Simulation summary

[one-shot HSE06 on r²SCAN+rVV10 orbitals and geometries] a free-standing (112) film of 8 cation layers cut from tetragonal (P42/nmc) Hf0.5Zr0.5O2, indexed on a 3.6 × 3.6 × 5.2 Å cell, Hf and Zr in alternate planes, with 1 NH3 taken up on each face per 37 Å² cell (remark: not checked against measurements; it may have no barrier to the lower form; sensitive to the arrangement of H; only metastable; the k-mesh can miss a band edge): E_vac − E_VBM at the surface with the higher E_vac = 6.60 eV, ionization energy of the surface with the lower vacuum level = 6.47 eV, electron affinity E_ea of the termination with the higher vacuum energy = 1.92 eV, lower-vacuum-level-side electron affinity = 1.79 eV, calculated band gap E_g (counting any surface states) = 4.68 eV
[r²SCAN+rVV10] freestanding (112)-oriented tetragonal HfO₂ (P42/nmc) thin film with a thickness of 8 cation layers, orientation given for a 3.6 × 3.6 × 5.2 Å bulk cell, 1 × 2 nitrogen atoms replacing 1 × 3 oxygen atoms per 36 Å² cell on each face (remark: the same calculation in HSE06 missed its lab check; it may have no barrier to the lower form; only metastable; the k-mesh can miss a band edge): ionisation energy I from bulk E_v (mean of top and bottom faces) = 6.31 eV